First-principles data

[ωB97X-D3(BJ)] intermediate of the gas-phase ligand exchange Mo((CH3)3CN)2(N(CH3)2)2 + AlH(CH3)2 → MoH((CH3)3CN)2(N(CH3)2) + Al(N(CH3)2)(CH3)2, singlet, with both the reactant and the product bonds: d(Al–N) for the bond formed by the reaction = 1.92 angstrom, Mayer bond order of the new Al–N bond made by the reaction = 0.62
[ωB97X-D3(BJ)] product complex of the gas-phase ligand exchange Ir(Me-amd)(CO)2 + Al(CH3)3 → Ir(CH3)(CO)2 + Al(Me-amd)(CH3)2, singlet; Me-amd: N,N'-dimethylacetamidinate: d(Al–N) for the bond formed by the reaction = 1.92 angstrom, Mayer bond order of the new Al–N bond made by the reaction = 0.72
[B3LYP-D4/C-PCM] second TS in the aqueous Al-N bond-breaking reaction between HF and the AlCl2(H2O)-NH2 cluster model of AlN, 3 further explicit waters, etchant at 1 mol/L, a path on which the metal first binds the new group; at this point: Al-N breaks and H transfer: distance between the central Al and the leaving N = 2.868 angstrom, imaginary-mode frequency ν_i (magnitude) = 170 cm^-1
[B3LYP-D4/C-PCM] first transition state for Al-N bond cleavage by F⁻ in the AlN cluster model Al(NH2)2(NH3)-NHAl(NH2)2(NH3) in water, 3 further explicit waters, etchant at 1 mol/L, a path on which the metal first binds the new group; at this point: Al-F forms: distance between the central Al and the leaving N = 1.901 angstrom, imaginary-mode frequency ν_i (magnitude) = 138 cm^-1, Al-F distance (forming bond) = 2.627 angstrom, angle of the bond being formed to the leaving-group bond = 75 °
[ωB97X-D3(BJ)] the product complex of the gas-phase ligand exchange Zr(N(CH3)2)4 + AlH3 → ZrH(N(CH3)2)3 + AlH2(N(CH3)2), singlet: d(Al–N) for the bond formed by the reaction = 1.92 angstrom, Mayer bond order of the new Al–N bond made by the reaction = 0.66